According to RPBE, the Ti-decorated bcc Mo Σ3(110) twist GB (Γ = 1/0.84 atoms/nm²) (remark: the same calculation in r2SCAN missed its lab check) has an E_seg at the most favorable segregation site, relative to a substitutional site in bulk Mo (negative if bound) of 0.12 eV.